{"compound": "Ir(111) with adsorbed CHCF₂", "method": "rev-vdW-DF2", "shortest bond from adsorbate C to surface Ir [Å]": 2.08, "C-H bond length within the adsorbate [Å]": 1.10, "C-C bond length within the adsorbate [Å]": 1.49, "C-F bond length within the adsorbate [Å]": 1.38}